According to r²SCAN, triclinic Cd3Hg7AgGdTe4Se8(010) surface (space group P1) has a surface energy of 0.2 J/m².